Simulation summary

DFT (r2SCAN) run on CaAg5In (space group I-4m2) finished: plasma frequency = 5.12 eV, rms Fermi velocity = 6.78 ×10⁵ m/s, resistivity times mean free path = 14.5 ×10⁻¹⁶ Ω m², lowest plasma frequency = 4.93 eV, highest plasma frequency = 5.21 eV, resistivity times mean free path along best axis = 14.5 ×10⁻¹⁶ Ω m²
hybrid DFT (HSE06) run on CaGa₂O₆Si (space group C2/c) finished: theoretical band gap = 4.95 eV
DFT (r2SCAN) run on CaCu₂O₄ (space group I4₁/amd) finished: quadrupole coupling size (Cu) = 78.3 MHz, highest NQR line (Cu) = 39.4 MHz, field gradient Vzz (O) = -11.4 ×10²¹ V/m², field gradient's asymmetry (O) = 0.16, quadrupole coupling size (O) = 7.05 MHz, highest NQR line (O) = 2.11 MHz
DFT (r2SCAN) run on Ce₃N₂O (space group Immm) finished: quadrupole coupling size (N) = 0.052 MHz, highest NQR line (N) = 0.049 MHz
DFT (r2SCAN) run on InNTiZr (space group P3̄m1) finished: unscreened plasma energy of free electrons = 2.95 eV, least unscreened plasma energy over polarisations = 2.17 eV, lowest plasmon = 14.25 eV, sunlight absorbed by an opaque piece = 44 %, daylight through a 10 nm film = 21 %, width of hyperbolic range = 0.00 eV
r²SCAN+U+rVV10 run on Cl₃FFeTl₂ (space group Immm) finished: formation energy = -1.48 eV per atom
DFT (r2SCAN) run on TaWB3 (space group Cmcm) finished: volume = 9.6 Å³ per atom
DFT (r2SCAN) run on Mg₃P₂Pd₄Pt₃ (space group Cmmm) finished: permittivity at 633 nm (ε1) = -8.3, permittivity at 633 nm (ε2) = 23
DFT (r2SCAN) run on IrCu4Zn5 (space group P4/mmm) finished: mean Bader charge (Ir) = -0.78 e, mean Bader charge (Cu) = -0.14 e, mean Bader charge (Zn) = 0.27 e
r²SCAN+U run on NiO₄SnZn (space group Imma) finished: electron density of states mass = 0.27 m_e, effective density of conduction states at 300 K = 3.6e+18 per cm³, distance to the next conduction band of its spin = 2.03 eV, hole mass = 2.2 m_e, hole density of states mass = 5.3 m_e, effective density of valence states at 300 K = 3.1e+20 per cm³
DFT (r2SCAN) run on FeNb₂W (space group P4/mmm) finished: plasma frequency = 5.74 eV, rms Fermi velocity = 5.32 ×10⁵ m/s, resistivity times mean free path = 8.97 ×10⁻¹⁶ Ω m², lowest plasma frequency = 5.65 eV, highest plasma frequency = 5.92 eV, resistivity times mean free path along best axis = 8.61 ×10⁻¹⁶ Ω m²
r²SCAN+U run on KBa2CeF8 (space group I-4m2) finished: site moments (Ce) = 0.95 μB
r²SCAN + SOC run on Br₇CsGe₂Rb₂ (space group C2/m) finished: r2SCAN gap with the coupling = 1.21 eV
r²SCAN+rVV10 run on Hg₃MgTe₄ (space group Pmn2₁) finished: distance to the next valence band = 0.00 eV
r²SCAN+U run on BiMnO₆Pa (space group P312) finished: mean Bader basin volume (Bi) = 17.1 Å³, mean Bader basin volume (Mn) = 6.9 Å³, mean Bader basin volume (Pa) = 16.3 Å³, mean Bader basin volume (O) = 13.2 Å³
r²SCAN+rVV10 run on IMgTeTl (space group P3m1) finished: mean Bader basin volume (Tl) = 32.9 Å³, mean Bader basin volume (Mg) = 7.7 Å³, mean Bader basin volume (Te) = 54.4 Å³, mean Bader basin volume (I) = 53.1 Å³